First-principles data

## trigonal Ge2SiC in P3m1, under 1 GPa
revPBE results
electronic density of states near the Fermi level (within about 0.2 eV): 0.417 states/eV per atom
average Fermi velocity: 6.337 10⁵ m/s

## tetragonal TiPtSiP in P4/nmm, in the unit cell of ZrPtSiP
DFT (PBEsol) results
electronic density of states near the Fermi level (within about 0.2 eV): 0.516 states/eV per atom

## VNbO4 in Cmmm, +1% biaxial strain in the (001) plane
MS2 results
electronic density of states near the Fermi level (within about 0.2 eV): 0.306 states/eV per atom
spin polarization around the Fermi energy: 69.65 %
largest on-site spin moment: 1.611 μ_B

## rhombohedral TlSbPBr in R3m, (0001) in-plane biaxial strain of +0.8%
DFT (PBE) results
electronic density of states near the Fermi level (within about 0.2 eV): 0.113 states/eV per atom

## hexagonal nickel monosilicide in P6_3/mmc
DFT (PBEsol) results
electronic density of states near the Fermi level (within about 0.2 eV): 0.443 states/eV per atom
average Fermi velocity: 7.182 10⁵ m/s

## half-Heusler NiMnSb in F-43m, +2.4% uniaxial strain along [001]
DFT (PBE) results
electronic density of states near the Fermi level (within about 0.2 eV): 0.258 states/eV per atom
average Fermi velocity: 7.758 10⁵ m/s
spin polarization around the Fermi energy: 92.26 %
largest on-site spin moment: 3.695 μ_B
E_strained − E_unstrained: 3.192 meV/atom
uniaxial normal stress (compression negative): 2.527 GPa
experiment: unstrained NiMnSb (half-Heusler, F-43m): ordered moment 3.85 μB (for Mn, spin moment only, XMCD sum rules)

## TiTaW2 in P4/mmm
DFT (PBE) results
electronic density of states near the Fermi level (within about 0.2 eV): 1.196 states/eV per atom
average Fermi velocity: 4.898 10⁵ m/s

## trigonal PbAlGeH in P3m1
DFT-LDA results
electronic density of states near the Fermi level (within about 0.2 eV): 0.127 states/eV per atom